Calculated properties

Calculations on VTi2WO8 (space group C2/m) ((010) in-plane biaxial strain of +1%, no out-of-plane cell relaxation) with PW91 yield a magnetic moment per atom of 0.23 Bohr magnetons per atom.
With GGA-PBEsol, we obtain for AlGa2SbAs2 (space group Cm) (biaxially strained by -2% in the (001) plane) a calculated band-gap energy of 0.60 eV.
With SevenNet-0+D3(BJ) (machine-learned potential), we obtain for GeSiO4 (space group P63mc) an E_f of -2.17 eV per atom.
Calculations on Pb2Ba8AsP (space group Amm2) with GGA-PBE yield an E_f of -0.58 eV per atom.
Calculations on SnWTe4 (space group P3m1) with rev-vdW-DF2 yield a cell volume per atom of 29.9 Å3/atom.
With rSCAN, we obtain for a two-dimensional (2D) nanosheet of GeSb2Te4 a calculated lowest direct bandgap of 0.612 eV.
With GGA-PBE, we obtain for TlCuBa2O5 (Tl-1201) (biaxially strained by +1% in the (001) plane) (remark: doubtful) an electronic density of states near the Fermi level (within about 0.2 eV) of 0.691 states/eV per atom.
Calculations on zinc-blende GaN (space group F-43m) with r²SCAN yield a lattice constant a of 4.498 Å, a density ρ of 6.112 g/cm3, an average nearest-neighbor distance of 1.948 Å, a minimum first-shell distance around N of 1.948 Å and a maximum distance from N to its first-shell neighbors of 1.948 Å. Measurements on GaN (F-43m) find a = 4.51 Å (cubic) and a density of 6.095 g/cm³ (zincblende).